DFT results

Within DFT-r2SCAN, Sn at an Si lattice site, negative Frank partial (vacancy type), in Si [Fd-3m] (Burgers vector 1/3⟨111⟩, line along ⟨110⟩, fault plane (111), core structure: 5/7 ring, with every atom fourfold, one defect per 15.4 Å of line) is found to have a shortest interatomic distance from Sn in the bulk crystal (charge state 0) of 2.53 angstrom, a Lowdin charge of Sn, bulk defect in charge state 0 of 0.17 e and a relaxation volume Ω_rel in the bulk for charge state 0 of 11.8 Å³.